OH-terminated α-cristobalite SiO2(101) with 4.9 single Si-OH groups per nm², band of the Si-O stretch of OH bonded to La and Si (mixed with the Si-O stretch of OH bonded to Si; the lower in wavenumber of 2 such; one mode per cell) at the reacting site after the step La-O-H* + HfCl4 → La-O-HfCl3* + HCl (earlier: LaCp3 binds at O-H and loses Cp as CpH, then H2O replaces the grafted group's Cp with OH, releasing CpH (twice)), 1.6 nm² per periodic cell | rev-vdW-DF2 (remark: not checked against measurements; the product may have lower forms) | infrared intensity per cell for polarization perpendicular to the surface 53 km/mol